First-principles data

crystal, symmetry, system, method, density of states within about 0.2 eV of the Fermi level [states/eV per atom], spin polarisation near the Fermi level [%], largest spin moment on one atom [μB]
Cu2MoCl6, R-3, +0.75% biaxial strain in the (0001) plane, DFT-LDA, 0.485, 99.98, 1.641